DFT results

SCAN gives BaCu2TiS4 (space group No. 23) (at 3 GPa) an electron effective mass of 0.73 electron masses. LDA gives LiGe2As3 (space group No. 44) a density of states within about 0.2 eV of the Fermi level of 0.098 states/eV per atom. PET-OMat-S (machine-learned potential) gives CoCu3Ni3 (space group No. 44) (remark: without LO-TO splitting) a highest zone-center phonon of 272 cm⁻¹. LDA gives NiIr2Si2 (space group P-3m1) a density of states within about 0.2 eV of the Fermi level of 0.540 states/eV per atom. SevenNet-l3i5 (machine-learned potential) predicts that NbCoNiAl (space group P4/nmm) has a volume of 13 Å³ per atom. DD-PBE0 predicts that CClN (space group No. 107) (at 2 GPa) has a calculated smallest direct gap of 8.592 eV and a median energy of the optical transitions of 12.89 eV. r2SCAN predicts that tetrataenite (NiFe) (+4.5% shear strain between [001] and [110]) has a calculated band gap of 0.0 eV. TASK predicts that Ni3Co3Ga2 (space group No. 47) (+3.6% biaxial strain in the (001) plane) has a density of states within about 0.2 eV of the Fermi level of 0.911 states/eV per atom, a spin polarisation near the Fermi level of -61.06 % and a largest spin moment on one atom of 1.893 μB. PBEsol gives CsGeSbBr6 (space group P312) a lowest optical phonon at the zone centre (negative if imaginary) of 15.79 cm⁻¹, a mean electronic relative permittivity of 3.947 and a long-wavelength refractive index (mean over directions) of 1.987. SevenNet-l3i5 (machine-learned potential) predicts that Na4K2I5Cl (space group No. 12) has a volume of 37 Å³ per atom. mBEEF gives Cu2GaAlS2Se2 (space group C2) (remark: doubtful: it includes the strain energy of another functional's geometry) a formation energy of -0.7 eV per atom. rigid-ion Morse (force field) predicts that BaAl2Zr2O8 (space group No. 147) has a volume of 18 Å³ per atom.